r2SCAN with HSE06 band edges gives a Cl atom occupying an O lattice site (ClO) in β-potassium carbonate (site 8f at 0.17 0.4 0.69) a (1+/0) CTL above the VBM of 2.71 eV, a (1+/0) CTL below the CBM of 3.08 eV, a (0/1-) CTL above the VBM of 3.51 eV and a (0/1-) CTL below the CBM of 2.29 eV.
r2SCAN gives the (10-11) surface of HfCo3B2 (P6/mmm) (ending in half a plane of Co over B) an isotropic part of the surface stress tensor (positive for tension) of 1.9 N/m.
r2SCAN gives a native N interstitial adjacent to an Y atom occupying an Al lattice site (Nᵢ–Y_Al) in wurtzite aluminum nitride a metastable (1-/2-) CTL above the VBM of 4.72 eV and a metastable (2-/3-) CTL above the VBM of 3.70 eV.
r2SCAN gives a statistically disordered mixed crystal of Zr₂Co₀.₇₅Ir₀.₂₅ (I4/mcm, tetragonal) an E_f of -0.31 eV atom⁻¹.